{"formula": "ordered AlAs0.5Sb0.5", "sg": "P-4m2", "case": "antimony-site tin, 12.5% Sn doping", "xc": "DFT (PBEsol)", "lattice constant a [Å]": 4.182, "lattice constant c [Å]": 5.954, "mean distance from the doped site to its 4 nearest neighbours [Å]": 2.614, "change in volume per atom [%]": 0.085}
{"formula": "TiMnSi2", "sg": "Pmn21", "xc": "PET-OMat-S (machine-learned potential)", "bulk modulus [GPa]": 148}
{"formula": "ZrTa5Au2", "sg": "P-4m2", "xc": "DFT (PBEsol)", "volume [Å³ per atom]": 17.8}
{"formula": "ordered Ba0.5Sr0.5Cu2O2", "sg": "I-4m2", "xc": "DFT (PBEsol)", "hole mass (harmonic mean over directions) [m_e]": 1.375}